With PBEsol, we obtain for ordered InP0.4As0.6 in R3m ((11-20) biaxial strain, ε = -0.75%) an E(ε) − E(0) of 1.090 meV/atom and an average of the two in-plane principal stresses (tension taken as positive) of -0.853 GPa.

With MACE-MPA-0 (machine-learned potential), we obtain for Cu7InO4 in C2/m ((001) biaxial strain, ε = +3.6%) an E(ε) − E(0) of 4.842 meV/atom and an average of the two in-plane principal stresses (tension taken as positive) of 1.492 GPa.

Calculations on NbTi5N6 in P-3m1 (+0.75% strain applied along the [1-100] axis) with GFN1-xTB (tight binding) yield an E(ε) − E(0) of 0.611 meV/atom and a uniaxial stress (+ tensile, − compressive) of 2.336 GPa.

Calculations on ordered ScIn0.5Ga0.5O3 in R3 (-1.5% strain applied along the [1-100] axis) with r²SCAN yield an E(ε) − E(0) of 1.794 meV/atom and a uniaxial stress (+ tensile, − compressive) of -3.355 GPa.